Task: estimate the DFT (r2SCAN) result for LiZrSe2 (P-3m1) (remark: without LO-TO splitting).
Answer: ω_max(Γ) 321 cm⁻¹

Q: What does DFT (r2SCAN) give for AlAu2Zn (Cm)?
A: The electronic DOS in a window of about ±0.2 eV centered on the Fermi energy is 0.213 states/eV per atom, the average Fermi velocity is 11.27 10⁵ m/s, the intraband plasma frequency ωp (isotropic average) is 7.239 eV and the mean ρ0 × λ over crystal directions is 12.02 10⁻¹⁶ Ω m².

Task: estimate the r²SCAN+rVV10 result for Zn2AcPN4 (I-42m).
Answer: effective mass of electrons 0.27 m₀

Q: What does SevenNet-0 (machine-learned potential) give for CaCuO2 (P4/mmm) (-1% uniaxial strain along [100])?
A: The average volume per atom is 12 Å³ per atom.

Q: What does PET-OMat-S (machine-learned potential) give for Al3B2As5 (Imm2)?
A: The isotropic shear modulus μ (Hill approximation) is 52.85 GPa, the polycrystalline Young's modulus (Hill) is 130.3 GPa, the Poisson's ratio (Voigt–Reuss–Hill average) is 0.232, the empirically estimated Vickers hardness is 7.981 GPa, the polycrystalline longitudinal sound velocity is 6.087 km/s and the speed of sound (shear waves, polycrystal) is 3.595 km/s.

Q: What does DFT-PBEsol give for Ga4PAs2Sb (R3m)?
A: The elastic modulus C44 is 35.34 GPa, the Poisson's ratio (Voigt–Reuss–Hill average) is 0.256, the empirically estimated Vickers hardness is 5.787 GPa, the polycrystalline longitudinal sound velocity is 4.762 km/s, the speed of sound (shear waves, polycrystal) is 2.727 km/s and the θD^el is 315.3 K.

Q: What does hybrid DFT (HSE06) give for InZn2AgSe4 (I-42m) (-4.5% biaxial strain in the (001) plane)?
A: The calculated smallest direct gap is 1.369 eV, the E(ε) − E(0) is 20.79 meV atom⁻¹ and the average in-plane normal stress (+ tensile, − compressive) is -3.007 GPa.

Task: estimate the DFT (r2SCAN) result for AuZr4Ge (I422).
Answer: average volume per atom 21 Å³ per atom

Task: estimate the r²SCAN+D3(BJ)-ATM result for RbHI2 (I4/mcm).
Answer: εs 8

Task: estimate the DFT (r2SCAN) result for Ca3N2 (P-3m1) (-2.4% biaxial strain in the (10-10) plane).
Answer: average volume per atom 17 Å³ per atom

Task: estimate the DFT (r2SCAN) result for ZnHg2MgS4 (R3m).
Answer: reciprocal of the direction-averaged inverse hole effective mass 0.314 m₀

Q: What does DFT (r2SCAN) give for Zr3N2 (R-3c)?
A: The electronic DOS in a window of about ±0.2 eV centered on the Fermi energy is 0.418 states/eV per atom.

Task: estimate the hybrid DFT (HSE06) result for ZnScRbBr4Cl2 (C2).
Answer: density ρ 3.246 g/cm³, average nearest-neighbour interatomic distance 2.636 Å, length of lattice vector a 6.709 Å, lattice constant b 11.73 Å, length of lattice vector c 7.626 Å and cell angle beta (conventional cell) 92.27 deg

Q: What does HISS give for ZrCdGeO5 (C2/c)?
A: The lowest zone-center optical phonon frequency (negative if imaginary) is -44.39 cm⁻¹.

Q: What does AM05 give for B3P2Sb (Imm2)?
A: The calculated smallest direct gap is 0.805 eV.

Task: estimate the PET-MAD-S 1.6 (machine-learned potential) result for TlGeP (P3m1) (on the lattice of AlGeP) (remark: without LO-TO splitting).
Answer: ω_max(Γ) 462 cm⁻¹